[r2SCAN+rVV10] beta-Si₃N₄ (0001) (clean surface), surface Si atom (bonded to 3 N, and to O of the adsorbate; 0.2 Å below the adsorbate-free surface's top heavy atom) beside reacted Mo(CO)6 (split into C5MoO5 (on N and Si) and CO (on N and Si)), coverage 0.67 per nm² (remark: the surface is metastable, as it has a lower form; other products may be lower): min. Si-N bond distance = 1.73 Å, maximum Si–N bond length = 1.77 Å, Si–O bond length to the adsorbate = 1.66 Å